When Bi2Fe4O9 (space group Pbam) is calculated with r2SCAN, the density is 6.42 g/cm³. Measurements on it find a density of 6.51 g/cm³ (orthorhombic, ceramic).
When CdMn$_{3}$S$_{4}$ (space group Cmmm) is calculated with r2SCAN, the density is 4.64 g/cm³, the energy above competing phases is 77 meV/atom and the cohesive energy is 3.79 eV/atom.
When Tl3GaF6 (space group P-31c) is calculated with PBE, the density is 6.18 g/cm³ and the cohesive energy is 3.72 eV/atom.
We ran optB86b-vdW on high-temperature Li$_{3}$InBr$_{6}$ and found that its density is 4.06 g/cm³ and its energy above competing phases is 27 meV/atom.
When PdTa$_{2}$S$_{6}$ (space group C2/m) is calculated with PBEsol, the density is 6.29 g/cm³ and the states at Fermi level is 0.14 per eV per atom.
When DyRh4Pb (space group P63mc) is calculated with r2SCAN, the density is 12.47 g/cm³ and the states at Fermi level is 0.874 per eV per atom.
When GdAu$_{2}$ (space group P6$_{2}$22) is calculated with r2SCAN, the density is 13.98 g/cm³, the energy above competing phases is 90 meV/atom, the cohesive energy is 4.38 eV/atom and the states at Fermi level is 0.43 per eV per atom.
We ran r2SCAN on Cs$_{2}$PbHgF$_{6}$ (space group Fm$\bar{3}$m) and found that its density is 5.56 g/cm³, its energy above competing phases is 159 meV/atom and its cohesive energy is 3.29 eV/atom.
We ran r2SCAN+U on FrRbV2F6 (space group Fm-3m) and found that its density is 5.60 g/cm³ and its energy above competing phases is 14 meV/atom.
We ran PBE on Fe$_{2}$NiGa (space group P4$_{2}$/mmc) and found that its density is 8.35 g/cm³, its energy above competing phases is 31 meV/atom, its cohesive energy is 4.47 eV/atom and its states at Fermi level is 0.71 per eV per atom.
When palladium tetrafluoride (space group I4$_{1}$/a) is calculated with r2SCAN, the density is 4.91 g/cm³, the energy above competing phases is 94 meV/atom and the cohesive energy is 2.79 eV/atom.
When BaZrWN$_{4}$ (space group I$\bar{4}$) is calculated with r2SCAN, the density is 5.46 g/cm³, the energy above competing phases is 78 meV/atom and the cohesive energy is 6.10 eV/atom.
We ran r2SCAN on NaLuOsH$_{6}$ (space group F$\bar{4}$3m) and found that its density is 7.88 g/cm³, its energy above competing phases is -106 meV/atom and its cohesive energy is 3.62 eV/atom.
When LuMnSn (space group P4/nmm) is calculated with r2SCAN, the density is 8.60 g/cm³, the cohesive energy is 4.08 eV/atom and the states at Fermi level is 0.395 per eV per atom.
When full-Heusler GdPd$_{2}$Bi is calculated with r2SCAN, the density is 11.57 g/cm³, the energy above competing phases is 110 meV/atom, the cohesive energy is 4.36 eV/atom and the states at Fermi level is 0.27 per eV per atom.
We ran r2SCAN+rVV10 on Tl$_{2}$MnSnTe$_{4}$ (space group I$\bar{4}$2m) and found that its density is 7.07 g/cm³, its energy above competing phases is -12 meV/atom and its cohesive energy is 3.09 eV/atom.
When cubic Laves phase LaMg$_{2}$ is calculated with r2SCAN, the density is 3.67 g/cm³, the energy above competing phases is -7 meV/atom, the cohesive energy is 2.60 eV/atom and the states at Fermi level is 0.74 per eV per atom. In the lab, it shows a density of 3.677 g/cm³.
We ran r2SCAN+rVV10 on HoTeF (space group R$\bar{3}$m) and found that its density is 6.86 g/cm³.
When Cu$_{2}$CdSnTe$_{4}$ (space group I$\bar{4}$) is calculated with r2SCAN+rVV10, the density is 6.07 g/cm³, the energy above competing phases is 15 meV/atom and the cohesive energy is 3.12 eV/atom. As measured, Cu2CdSnTe4 (stannite, I-42m) has a density of 6.127 g/cm³ (300 K, X-ray).
We ran rev-vdW-DF2 on β-gallium(III) selenide (space group Cc) and found that its density is 4.98 g/cm³ and its energy above competing phases is -21 meV/atom.
When AgAsS2 (space group P21/c) is calculated with PBE, the density is 4.46 g/cm³, the energy above competing phases is 15 meV/atom and the cohesive energy is 3.02 eV/atom. In experiments on AgAsS2 (smithite, C2/c), the density is 4.88 g/cm³.
We ran r2SCAN+rVV10 on HfNBr (space group Pmmn) and found that its density is 7.18 g/cm³, its energy above competing phases is 22 meV/atom and its cohesive energy is 6.25 eV/atom.
When LiMn$_{3}$O$_{4}$ (space group P$\bar{4}$m2) is calculated with r2SCAN, the density is 5.04 g/cm³, the energy above competing phases is 28 meV/atom, the cohesive energy is 4.84 eV/atom and the states at Fermi level is 0.19 per eV per atom.
We ran r2SCAN+rVV10 on tantalum oxytrifluoride (space group I4/m) and found that its density is 6.40 g/cm³, its energy above competing phases is 121 meV/atom and its cohesive energy is 6.09 eV/atom.
When tungsten dioxide (space group Pmn2$_{1}$) is calculated with r2SCAN, the density is 10.85 g/cm³, the energy above competing phases is 80 meV/atom and the cohesive energy is 6.57 eV/atom. As measured, WO2 (P21/c) has a cohesive energy of 6.63 eV per atom (atomization enthalpy at 298 K, from measured heats, thermochemical cycle). As measured, WO2 (δ, P21/c) has a density of 10.82 g/cm³ (theoretical (X-ray) density).
When CsMgCo2O6 (space group P-1) is calculated with r2SCAN, the density is 4.16 g/cm³, the energy above competing phases is 95 meV/atom and the cohesive energy is 4.40 eV/atom.
We ran r2SCAN on magnesium metavanadate (space group C2) and found that its density is 2.41 g/cm³, its energy above competing phases is 54 meV/atom and its cohesive energy is 5.74 eV/atom.
When MgHSI (space group P6$_{3}$mc) is calculated with r2SCAN+rVV10, the density is 3.37 g/cm³ and the cohesive energy is 3.11 eV/atom.
We ran r2SCAN on FeAl$_{2}$VO$_{6}$ (space group R3) and found that its density is 4.61 g/cm³, its energy above competing phases is 57 meV/atom and its cohesive energy is 6.05 eV/atom.
When GdMgAlTiO6 (space group Pc) is calculated with r2SCAN+U, the density is 5.71 g/cm³ and the energy above competing phases is 69 meV/atom.
We ran r2SCAN+rVV10 on Ca$_{2}$P$_{2}$S$_{6}$ (space group P2$_{1}$/c) and found that its density is 2.56 g/cm³, its energy above competing phases is -139 meV/atom and its cohesive energy is 4.26 eV/atom.
We ran r2SCAN+rVV10 on N2S5F2 (space group P1) and found that its density is 2.22 g/cm³, its energy above competing phases is 420 meV/atom and its cohesive energy is 3.07 eV/atom.